Calculations on orthorhombic FeMn3 (space group Immm) with r2SCAN meta-GGA yield a mean atomic volume of 12.6 Å³ per atom. Calculations on the (101) facet of monoclinic N4O3Si3Y2 (space group P21) with r2SCAN meta-GGA yield a surface formation energy of 1.94 J m⁻². With the study of a defect in HSE06 (with r2SCAN's lattice and size correction), we obtain for the sodium interstitial in rhombohedral Li2NbO6Ta (space group R3) a HSE06 donor charge transition level below the conduction band minimum of 0.67 eV and a deepest defect level from the nearest band edge (HSE06) of 0.67 eV. Calculations on triclinic BC18F15O2 (space group P-1) with HSE06 hybrid DFT yield a calculated minimum direct band gap of 4.83 eV.